Simulation summary

[hybrid DFT (HSE06)] Al2PAs (R3m), at 2 GPa: calculated electronic band gap = 2.06 eV
[DFT (LDA)] SiSSe (I2₁2₁2₁), fixed GeSSe cell (remark: doubtful: it relaxed to a cell whose proportions differ from the given one's by over 8%): calculated direct gap Eg,dir = 2.201 eV
[DFT-PBEsol] SnWCoBaO₆ (F4̄3m): total magnetic moment per atom = 0.30 μB/atom
[vdW-DF2] TiMoAl4 (F222): total magnetic moment per atom = 0.04 μB/atom
[PBE+D3(BJ)] In₈Se₅S₃ (P3m1) (remark: without LO-TO splitting): highest Γ-point phonon frequency = 272 cm⁻¹
[DFT-PBEsol] Ru₂LaKO₆ (Amm2), biaxial ε∥ = +3.6%, (001) plane: lowest ω_opt(Γ) (< 0 if imaginary) = 97.56 cm⁻¹
[DFT-PBE] RuTiW₂O₈ (Pm): mean atomic volume = 11.1 Å³/atom
[DFT-PBE] B₅N₂P₃ (Imm2) (remark: without LO-TO splitting): highest Γ-point phonon frequency = 951 cm⁻¹
[DFT-PBEsol] Al₄CuRu (P2₁/m), [001] axis strained uniaxially by +3%: mean atomic volume = 16.1 Å³/atom
[DFT-PBEsol] WGeSi (I4mm), biaxial ε∥ = -3%, (001) plane: cell length a = 3.159 Å, c = 8.139 Å, density = 11.63 g/cm3, average nearest-neighbor distance ⟨dNN⟩ = 2.595 Å, shortest Ge nearest-neighbour distance = 2.630 Å, distance from Ge to its farthest first-shell neighbor = 2.682 Å
[MACE-MPA-0 (machine-learned potential)] Al₃YO₆ (Pm): lowest ω_opt(Γ) (< 0 if imaginary) = 88.33 cm⁻¹
[DFT-PBE] TiHfO₄ (P4̄2₁m): calculated direct gap Eg,dir = 2.409 eV
[DFT-PBE] WO₃ (P4/nmm), biaxial ε∥ = -3%, (110) plane: E(ε) − E(0) = 40.99 meV/atom, half-trace of the in-plane stress tensor (compression negative) = -16.43 GPa
[RPBE] MgPb3 (P-6m2): θD from the mean sound velocity = 95.64 K
[TPSS] SnMg₄SiO₈ (P3m1) (remark: doubtful: it includes the strain energy of another functional's geometry): formation energy from the elements = -2.49 eV per atom
[DFT-PBEsol] HgCdSTe (P3m1), uniaxial [0001] strain of +2.4%, laterally clamped: average nearest-neighbor distance ⟨dNN⟩ = 2.634 Å, shortest Te nearest-neighbour distance = 2.784 Å, distance from Te to its farthest first-shell neighbor = 2.854 Å